Calculated properties

| crystal | symmetry | case | theory | remark | substitution energy [eV] |
|---|---|---|---|---|---|
| BaZrO3 | I4/mcm | Te substituting for Zr, 1 in 8 | r²SCAN | doubtful: it includes the strain energy of another functional's geometry | 8.95 |
| YRu2GeP | I4mm | Cu atom occupying a Ru lattice site (CuRu), sublattice concentration 1/10 | r²SCAN | - | 1.48 |
| AgTeO3 | P21/m | Zn atom occupying an Ag lattice site (ZnAg) (6-fold site), sublattice concentration 1/8 | r²SCAN+SOC | doubtful: it includes the strain energy of another functional's geometry | -0.70 |
| ZrMo2VS8 | Pmm2 | Cl atom occupying a S lattice site (Cl_S) (next to 2 Mo and 1 V), sublattice concentration 1/16 | HSE06+D3(BJ) | doubtful: it includes the strain energy of another functional's geometry | -0.32 |
| half-Heusler HfIrSb | F-43m | Y atom occupying a Hf lattice site (YHf), sublattice concentration 1/16 | PET-OMat-S (machine-learned potential) | - | -0.16 |
| ScCoSn4 | Fmmm | Rh substituting for Co, 1 in 4 | HSE06 | - | -2.14 |
| UCu2Ge2 | I4/mmm | Si substituting for Ge, 1 in 10 | MACE-MPA-0 (machine-learned potential) | - | -0.38 |
| MgCd2Sn3O6 | P1 | In atom occupying a Cd lattice site (InCd) (site 1 of 2), sublattice concentration 1/4 | PET-OMat-S+D3(BJ) (machine-learned potential) | - | -0.27 |
| TaNb2AlB8 | P6/mmm | Ti atom occupying a Ta lattice site (TiTa), sublattice concentration 1/4 | r²SCAN | - | -1.55 |
| Fe2Co3Pt2Ni | C2 | B atom occupying a Ni lattice site (BNi), sublattice concentration 1/4 | GGA-PBEsol | - | 1.24 |
| ordered Sc0.25In0.5Al0.25N | P2/m | S atom occupying a N lattice site (SN) (next to 2 Al, 3 In and 1 Sc), sublattice concentration 1/16 | MS0 | doubtful: it includes the strain energy of another functional's geometry | 1.43 |
| Ag6ZnGa | P4/mmm | Ge atom occupying a Ga lattice site (GeGa), sublattice concentration 1/4 | LDA | doubtful: it includes the strain energy of another functional's geometry | 0.61 |
| Bi2CuO4 | P4/ncc | Pt substituting for Cu, 1 in 4 | GGA-PBEsol | not the ground state | 0.31 |
| AgCu4Bi | F-43m | Ni atom occupying a Cu lattice site (NiCu), sublattice concentration 1/16 | r²SCAN+rVV10 | - | 0.22 |
| ScTi3 | P63/mmc | Hf atom occupying a Sc lattice site (HfSc), sublattice concentration 1/6 | SevenNet-l3i5 (machine-learned potential) | - | -0.33 |
| SrTa4O11 | P6322 | Sb atom occupying a Ta lattice site (SbTa) (site 1 of 2), sublattice concentration 1/8 | LDA | doubtful: it includes the strain energy of another functional's geometry | 5.12 |